Computed values

Formula & Space group & Theory & Volume [Å³ per atom] \\
\hline
Ba3La2Fe3O12 & P1 & r2SCAN+U & 15 \\